Simulation summary

formula, system, functional, remark, "Ru 3d5/2 BE (vs. EF, one-point calibration to experiment) [eV]", Ru 3d5/2 core-level shift with respect to the substrate line [eV]
clean Ru(0001) surface, "surface Ru atom (bonded to 9 Ru, and to 2 C of the adsorbate; 0.1 Å above the adsorbate-free surface's top heavy atom) beside the adsorbed product of the step Pt(MeCp)Me3 → C9H15Pt* + H* (Pt(MeCp)Me3 dissociates at a C-H bond of the ring's methyl), coverage 0.99 × 10¹⁴ cm⁻²", RPBE ΔSCF on r²SCAN+rVV10 geometries, "its lab check passed, but had no case like this; the product may have lower forms", 279.68, -0.32